formula	symmetry	case	functional	remark	result
O-vacancy defect in a-InGaZnO4 cooled at 270 K ps⁻¹	-	model 2 (168 atoms/cell)	HSE06 + transition-state theory with r2SCAN prefactors	a learned potential made the glass; not checked against measurements; corrected for the glass's own relaxation	activation energy of the defect's diffusivity (charge +2, 100 to 400 °C) 1.58 eV; log10 of the diffusivity's Arrhenius prefactor in cm²/s (charge +2, 100 to 400 °C) 0.8
bare TiN(100)	-	ordered monolayer of the phosphonic acid C2H7O3P (R-PO(OH)2 → RPO3H* + ½ H2, R = ethyl), 3.2 molecules per nm², 2 per cell	rev-vdW-DF2	-	mean number of bonds to the surface 2 per molecule; mean bond length from the molecule's O to the surface's Ti 2.08 Å
hexagonal Zr4Al3	P6/mmm	interstitial Al, Al interstitial in a split configuration with the Zr atom at a Zr site, Al-Zr axis ≈ ⟨120⟩	r2SCAN + dilute-defect thermodynamics	not checked against measurements; uses lower magnetic states in which it wasn't relaxed	effective (Arrhenius) formation energy at 300 °C (stoichiometric crystal) 4.30 eV; effective (Arrhenius) formation energy at 300 °C (0.2 at.% excess Al) 3.39 eV; effective (Arrhenius) formation energy at 300 °C (0.2 at.% excess Zr) 5.21 eV
one molybdenum atom on an unsupported, defect-free monolayer of GaS	-	-	HSE06+rVV10 on r2SCAN+rVV10 geometries	not checked against measurements; the top is a crossing of two electronic states; the highest hop lies on one face, not in the crossing; assumes that the spin changes freely	barrier to pass through the sheet from its deepest site 2.39 eV
3C-SiC (F-43m) with Ga on 6.25% of the Si sites (3.0×10²¹ cm⁻³)	-	periodic array of neutral dopants, at the undoped r2SCAN lattice, no spin-orbit coupling	HSE06 on r2SCAN geometries	not checked against measurements	number of free holes per dopant 1; calculated band gap of the undoped host 2.223 eV
(C, O)-codoped wurtzite AlN (2.08% and 2.08% of anion sites, respectively)	-	Al48CN46O supercell, cell relaxed to zero stress, no domain walls	r2SCAN+rVV10	-	clamped-ion piezoelectric constant e33 -0.41 C/m²; internal-strain part of the piezoelectric constant e33 1.77 C/m²; clamped-ion elastic constant C33 459 GPa
alpha-quartz SiO2	P3_221	vacancy-H pair (V_O–H_i), charge 0, spin 1/2, about C1 symmetry, nucleus: O with 2 Si at 1.61 Å, 3.85 Å from the atom with the most spin	HSE06	this charge is never the stable one	principal ¹⁷O hyperfine value (smallest in size) -1.29 MHz; principal ¹⁷O hyperfine value (middle in size) -1.31 MHz; principal ¹⁷O hyperfine value (largest in size) -3.60 MHz; core-polarization part of the isotropic ¹⁷O hyperfine coupling 0.38 MHz
rhombohedral Hg	R-3m	geometry optimized at the r²SCAN level	r2SCAN + Boltzmann transport with a constant mean free path	not checked against measurements; the lattice has imaginary phonons at 295 K in one or more functionals	transverse orbital magnetoresistance Δρ/ρ (averaged over three axes, with field times mean free path at 100 T nm) 0.42 %; transverse orbital magnetoresistance Δρ/ρ (averaged over three axes, with field times mean free path at 1000 T nm) 21 %; longitudinal orbital magnetoresistance Δρ/ρ (averaged over three axes, with field times mean free path at 100 T nm) 0.33 %; longitudinal orbital magnetoresistance Δρ/ρ (averaged over three axes, with field times mean free path at 1000 T nm) 16 %
nitrogen incorporated in place of oxygen in an amorphous oxide of In, Ga and Zn in the atomic ratio 2:2:1	-	on a threefold-coordinated O site with Ga (1.85, 1.86 Å) and In (2.25 Å) neighbors in the pristine host	r²SCAN	a learned potential made the glass; not checked against measurements, and a related check on crystals missed; a single hole may be bound too weakly; one site in one model	transition level below conduction band (+1/0) 1.16 eV; transition level below conduction band (0/-1) 0.19 eV; transition level above valence band (+1/0) 0.13 eV; transition level above valence band (0/-1) 1.11 eV
the gas-phase protolysis SiCl4 + CH3OH → SiCl3OCH3 + HCl	-	-	r2SCAN-D4//ωB97X-D3(BJ)	the same calculation in ωB97M-V missed its lab check on activation energies	activation enthalpy at 298 K (from separated reactants, singlet path) 57.7 kJ/mol
baddeleyite-type HfO2	-	Rh incorporated on the Hf sublattice, spin magnetic moments of 0 and 1 μB in charge states -1 and -2, respectively	DD-r2SCAN	-	transition level above valence band (-1/-2) 4.51 eV; transition level below conduction band (-1/-2) 2.07 eV
amorphous InGaZnO_x (In/Ga/Zn molar ratio 3/1/2)	-	In atom (bonded to 5 O; 3.84 Å from the defect) at interstitial H (charge -1; as a hydroxyl; nearest metals In at 2.6 Å, In at 2.6 Å, Ga at 2.7 Å, Zn at 2.8 Å and In at 3.1 Å)	LAK on r2SCAN geometries	such values missed their lab check, which had only other elements; a learned potential made the glass; it may ionize in a larger cell; metals trap two of the electrons, and in HSE06 such forms are almost never as stable as charge +1	quadrupole coupling C_Q of ¹¹⁵In 114 MHz